CaIn2O4 [Cmcm], +1.5% biaxial strain in the (100) plane, other dimensions held | r²SCAN (remark: without LO-TO splitting) | highest zone-center phonon 600 cm⁻¹